DFT results

Formula, System, Method, Remark, Activation barrier (from the adsorbed state) [eV], Reverse barrier (from the adsorbed products) [eV], "Overall barrier (largest rise from any state to a later one, desorption included) [eV]"
hydroxylated α-cristobalite SiO2(101) with 4.9 single silanols per nm², "reaction O-Co(C5H5)* + H2 → O-CoH* + CpH (co-reactant's ligand exchange; following O-H* + CoCp2 → O-Co(C5H5)* + CpH; the grafted Co is bonded to one O and one OH of the surface), surface cell area 1.63 nm²", r2SCAN+rVV10, this method missed its lab check on barriers; a spin crossing wasn't calculated; the reference surface isn't in its lowest form, 0.73, 0.18, 1.70